- orthorhombic Na2Se3 [Cmc21, #36]: r²SCAN+rVV10 shear modulus μ 10 GPa, Young's modulus 27 GPa
- LuRh3B [Pm-3m]: r2SCAN net magnetization 0.09 μB/atom
- LiCo3S4 [I-42m]: r2SCAN crystal density 3.60 g/cm³, cohesive energy (E_coh) 4.07 eV/atom, electronic DOS g(E_F) 0.33 per eV per atom
- trigonal FeBe5 [P-3m1, #164]: r2SCAN net magnetization 0.36 μB/atom
- CaAl2Si2-type BaMg2As2 [P-3m1]: HSE06 V/N 27.0 Å^3/atom
- orthorhombic Cs4CaCdSe4 [Pban, #50]: HSE06 under pressure (with r²SCAN+rVV10's cells and pressures) volume deformation potential a_V of the smallest direct HSE06 gap -3.16 eV
- tetragonal KZn2Sb2 [I4/mmm, #139]: isotropic Eliashberg theory in PBEsol isotropic Eliashberg T_c 0.2 K
- monoclinic BaSrSi2O6 [P21, #4]: r2SCAN E_f -3.22 eV/atom
- Li3SF [Pm-3m]: r2SCAN E_f -2.09 eV/atom
- monoclinic KCo4O8 [P21/m, #11]: HSE06 E_f -1.12 eV/atom
- CsBiSe2 [R-3m]: r²SCAN+rVV10 net magnetization 0.00 μB/atom
- trigonal LiV2F6 [P321, #150]: r²SCAN+U E_f -3.16 eV/atom